DFT results

With DFT-r2SCAN, we obtain for an O atom (bonded to 2 Ga and 1 Zn; 3.93 Å from the defect) at interstitial H (charge -1; as a hydroxyl; nearest metals Ga at 2.4 Å, In at 2.6 Å, In at 2.8 Å, Ga at 2.8 Å and In at 2.8 Å) in InGaZnO$_4$ in a low-density amorphous state at 5.53 g/cm³ (remark: such values missed their lab check; a learned potential made the glass; the structure isn't a minimum in HSE06; metals trap two of the electrons, and in HSE06 such forms are almost never as stable as charge +1; includes a lasting rearrangement of the glass) a quadrupole coupling C_Q of ¹⁷O of 5.02 MHz and a field-gradient asymmetry η of 0.57.